DFT results

MgB4(100) on Ba2Bi2O5(10-1); r2SCAN+rVV10; work of separation: 1.28 J/m2; closest atomic contact across the interface: 1.36 Å; interface dipole Δ: 1.98 eV
CdSnAs2(101) on ScPdSb(110); r2SCAN+rVV10; work of separation: 1.39 J/m2; closest atomic contact across the interface: 2.52 Å; interface dipole Δ: 0.535 eV
cubic ZnS(100) on Bi2GeO5(100); r2SCAN+rVV10; work of separation: 1.48 J/m2; closest atomic contact across the interface: 1.98 Å; interface dipole Δ: 1.76 eV
LaZn(111) on Cu(111); r2SCAN+rVV10; work of separation: 2.51 J/m2; closest atomic contact across the interface: 2.39 Å; Φ(LaZn) − Φ(Cu): -1.70 eV